According to one-shot HSE06 on r²SCAN+rVV10 orbitals and geometries, a free-standing brookite TiO2(001) slab with 7 cation layers (indexed on a 9.2 × 5.4 × 5.1 Å cell, bare) (remark: not checked against measurements; these methods wrongly put other TiO2 phases below rutile) has an energy difference ΔE relative to the bulk tetragonal rutile (P42/mnm) phase of 167.0 meV per cation and a relative energy of the corresponding bulk phase (bulk rutile, P42/mnm, taken as zero) of -42.7 meV per cation.